Q: What does r2SCAN meta-GGA give for W<sub>3</sub>Co<sub>4</sub>Ag [P3m1] (on the lattice of Ti3Co4Ag)?
A: The average DOS within approximately ±0.2 eV of the Fermi level is 0.866 states/eV per atom, the spin polarization near the Fermi level is -43.37 % and the maximum spin magnetic moment on a single atom is 1.947 Bohr magnetons.

Task: estimate the HSE06 hybrid DFT result for L21 MnCo<sub>2</sub>Sn.
Answer: average DOS within approximately ±0.2 eV of the Fermi level 0.562 states/eV per atom, spin polarization near the Fermi level -49.73 % and maximum spin magnetic moment on a single atom 3.799 Bohr magnetons
Experimentally, MnCo2Sn (Fm-3m) has an ordered moment of 3.6 μB (L2_1, for Mn).

Task: estimate the r²SCAN+rVV10 result for TaS<sub>2</sub> [R-3m].
Answer: average DOS within approximately ±0.2 eV of the Fermi level 0.509 states/eV per atom

Task: estimate the MS-B86bl result for Y<sub>3</sub>IrZn<sub>2</sub> [P4/mmm].
Answer: average DOS within approximately ±0.2 eV of the Fermi level 0.669 states/eV per atom

Task: estimate the DFT-LDA result for B11 TiAu [P4/nmm] (+2% biaxial strain in the (001) plane, other dimensions held).
Answer: average DOS within approximately ±0.2 eV of the Fermi level 0.572 states/eV per atom, average Fermi velocity 3.723 10⁵ m/s, energy difference ΔE with respect to the unstrained lattice 14.83 meV/atom and mean biaxial stress (tension positive) 7.045 GPa

Q: What does HSE12 give for SbPS [P4/nmm] (on the lattice of SbPSe)?
A: The average DOS within approximately ±0.2 eV of the Fermi level is 0.189 states/eV per atom.

Task: estimate the vdW-DF3-opt2 result for ordered TiIn<sub>0.5</sub>Al<sub>0.5</sub> [P4/mmm].
Answer: average DOS within approximately ±0.2 eV of the Fermi level 0.833 states/eV per atom and average Fermi velocity 3.093 10⁵ m/s

Task: estimate the r2SCAN meta-GGA result for Sn<sub>2</sub>CoN<sub>2</sub> [I4/mmm].
Answer: average DOS within approximately ±0.2 eV of the Fermi level 0.476 states/eV per atom and spin polarization near the Fermi level -33.40 %

Q: What does r²SCAN+rVV10 give for HfSSe [P6<sub>3</sub>mc] (on the lattice of ReSSe)?
A: The average DOS within approximately ±0.2 eV of the Fermi level is 0.702 states/eV per atom.

Q: What does r2SCAN meta-GGA give for TaP [Fm-3m]?
A: The average DOS within approximately ±0.2 eV of the Fermi level is 0.657 states/eV per atom, the average Fermi velocity is 7.765 10⁵ m/s, the G<sub>VRH</sub> is 89.12 GPa, the VRH Young's modulus is 231.9 GPa, the relative total energy (I41md phase taken as zero) is 544.5 meV/atom and the Poisson's ratio (Hill) is 0.301.

Q: What does GGA-PBEsol give for Y2Pt3PdAl2 [P3m1] (-0.5% uniaxial strain along [0001])?
A: The average DOS within approximately ±0.2 eV of the Fermi level is 0.522 states/eV per atom, the energy difference ΔE with respect to the unstrained lattice is 0.181 meV/atom and the uniaxial stress (tension positive) is -0.682 GPa.

Task: estimate the LDA+U result for Ba<sub>2</sub>SrScO<sub>6</sub> [Fm-3m].
Answer: average DOS within approximately ±0.2 eV of the Fermi level 1.606 states/eV per atom

Q: What does rev-vdW-DF2 give for AsSb [P6<sub>3</sub>mc]?
A: The average DOS within approximately ±0.2 eV of the Fermi level is 0.370 states/eV per atom, the average Fermi velocity is 3.731 10⁵ m/s and the relative total energy (C2/m phase taken as zero) is 189.8 meV/atom.

Q: What does r2SCAN meta-GGA give for AgCu3In3 [I4mm]?
A: The average DOS within approximately ±0.2 eV of the Fermi level is 0.324 states/eV per atom.

Q: What does vdW-DF-C09 give for Rh<sub>4</sub>Ir<sub>2</sub>In<sub>2</sub>BC [I4/mmm] (on the lattice of Rh4Ni2In2BC)?
A: The average DOS within approximately ±0.2 eV of the Fermi level is 0.477 states/eV per atom.

Task: estimate the MS2 result for Hf<sub>2</sub>RhHg<sub>3</sub> [P4mm].
Answer: average DOS within approximately ±0.2 eV of the Fermi level 0.568 states/eV per atom